Calculated properties

Within DFT (LDA), Li4IBr3 (Pm-3m) is found to have a static dielectric constant ε_0 of 19.8.